DFT results

RPBE ΔSCF on r²SCAN+rVV10 geometries predicts that a surface Pd atom (bonded to 9 Pd, and to W of the adsorbate; 0.1 Å above the adsorbate-free surface's top heavy atom; one of 2 alike) beside the adsorbed product of the step WCl5 → WCl4* + Cl* on bare Pd(111) slab (coverage 0.95 per nm²) (remark: its lab check passed, but had no case like this; the product may have lower forms) has a Pd 3d5/2 core-level binding energy relative to E_F (calibrated against one experimental peak) of 335.00 eV and a Pd 3d5/2 CLS relative to the substrate component of -0.09 eV.